Computed values

CN3Zr4 [Pmmm, No. 47], at 3 GPa by DFT (PBEsol) → cell parameter a 3.230 Å, lattice parameter b 4.559 Å, cell parameter along the c axis 12.92 Å, density 7.311 g/cc, avg. NN distance rNN 2.273 Å, mean Zr-site bond distance (CN = 6) 2.283 Å
InS [P-6m2, No. 187], on the lattice of InSe by PET-OMat-S+D3(BJ) (machine-learned potential) → GH 10.89 GPa, VRH-averaged elastic modulus E 25.85 GPa, c11 54.30 GPa, c12 13.69 GPa, c13 3.36 GPa, c33 11.27 GPa
Cs2FeCl4 [I4/mmm] by DFT (PBE) → DOS at the Fermi level 0.930 states/eV per atom, electron spin polarization in an energy window around EF -100 %, largest local magnetic moment (spin contribution) 3.528 μ_B
ordered Mg0.5Zn0.5Se [R3m, No. 160] by DFT (PBE) → atomic volume 25.1 A^3/atom
PbGe2SnTe5 [P3m1], at 0.5 GPa by rev-vdW-DF2 (remark: doubtful) → cell parameter along the c axis 17.10 Å, longest Te bond length in the first coordination shell 3.123 Å
AsCl2GeK [P-6m2, No. 187], at 4.5 GPa by DFT (LDA) → D(E) averaged from about 0.2 eV below to about 0.2 eV above EF 0.962 states/eV per atom
A15 Cr3Ge, -2% biaxial strain in the (001) plane by DFT (PBEsol) → D(E) averaged from about 0.2 eV below to about 0.2 eV above EF 0.757 states/eV per atom
β-quartz O2Si, -2.4% biaxial strain in the (0001) plane, other dimensions held by DFT (r2SCAN) → electron effective mass m* 0.53 m_0 [lab value: O2Si (amorphous): electron mass = 0.5 m_e (film, tunnelling effective mass, thermally grown thin oxide, Fowler-Nordheim tunnelling)]
GePb3Sn2 [Imm2, No. 44] by MS2 → formation energy per atom 0.24 eV atom⁻¹
ordered NbAs0.5P0.5 [Pc, No. 7], -1.5% uniaxial strain along [100] by DFT (LDA) → computed electronic band gap 0.00 eV
Mg3Zn3P4 [P-43m] by HSE06+D3(BJ) → computed electronic band gap 1.49 eV
O8V2Zn3 [Cmce, No. 64], +0.8% biaxial strain in the (100) plane by DFT (PBE) → harmonic average of the effective mass of holes over crystal directions 1.550 m_0, strain-induced change in total energy 0.782 meV/atom, ⟨σ∥⟩ (tension positive) 1.593 GPa